Crystal, Space group, Case, Functional, Remark, Result
hexagonal RbAg3Au2 intermetallic, "P6/mmm, no. 191", pair: Ag Au, a learned potential, -, "lowest energy to swap two atoms with a machine-learned force field (MLFF-optimized cells, not reoptimized by DFT) -0.01 eV; lowest alternative site-ordering energy with the crystal as zero, by MLIP on cells optimised with the MLIP and not DFT (smallest cells, or any cell when clearly below zero) -7 meV/atom"
K2MoO2F4, Cm, -, DD-r2SCANH with spin-orbit coupling, -, DD-r2SCANH minimum direct gap minus fundamental gap 0.03 eV
trigonal lithium aluminum silicide (Li6Al2Si), "P-3m1, no. 164", -, GGA-PBEsol, -, calculated band gap 0.00 eV
monoclinic Rb3Ag intermetallic, "P21/m, no. 11", -, r²SCAN, -, V/N 66.2 Å^3/atom
rhombohedral ZnSn(BO3)2(0001), "R-3, no. 148", -, r²SCAN, -, E_vac − E_VBM 6.46 eV
monoclinic SbOCl, "P21/c, no. 14", -, r2SCAN+rVV10, -, calculated direct gap E_g^dir 3.61 eV
tetragonal ScZr3Pd4Pt8 intermetallic, "I4/mmm, no. 139", -, r²SCAN, -, E_f -1.07 eV/atom
cubic NaLi2Bi intermetallic, "Fm-3m, no. 225", "temperature: 300, bands: hse06, carriers: electrons, doping: 19", perturbation theory (r2SCAN), -, clamped-ion permittivity ε_∞ used for AMSET transport calculations 9.6
Hg3CdO4, P-43m, -, HSE06 with spin-orbit coupling, -, "HSE06+SOC band gap 0.10 eV; E_inv (HSE06, negative for inverted bands) -0.60 eV; topological bandgap E_g,topo (HSE06) 0.10 eV"
orthorhombic gallium aluminum oxide (GaAlO3), "Pna21, no. 33", (112) surface plane, r²SCAN, may be polar, surface energy σ 1.63 J m-2
orthorhombic scandium platinum silicide (ScPtSi), "Pnma, no. 62", -, r²SCAN, -, E_f -1.27 eV/atom
spinel Ni2GeO4, -, temperature: 300, Boltzmann equation in r2SCAN+U, without scattering by spins, "average lattice thermal conductivity at 300 K (r2SCAN+U) 35.8 W m⁻¹ K⁻¹; lowest directional κ_L at 300 K (r2SCAN+U, phonon BTE) 35.85 W m⁻¹ K⁻¹; r2SCAN+U Boltzmann-transport phonon thermal conductivity anisotropy factor (highest/lowest direction) at T = 300 K 1.00"
tetragonal scandium aluminum selenide (Sc3Al4Se), "P4/mmm, no. 123", -, r²SCAN, -, E_f -0.77 eV/atom
tetragonal Mn2Fe3Co4 intermetallic, "I4/mmm, no. 139", -, r²SCAN, -, crystallographic density D_x 8.03 g/cm³; formation energy with respect to competing phases 14 meV/atom; cohesive energy per atom 4.59 eV/atom; DOS at E_F 0.26 per eV per atom
orthorhombic MgMoTeO6, "P21212, no. 18", -, an optimally tuned hybrid with spin-orbit coupling, -, calculated band gap 4.92 eV
Lu3Fe2Si3, Cmcm, -, r²SCAN, -, V/N 17.4 Å^3/atom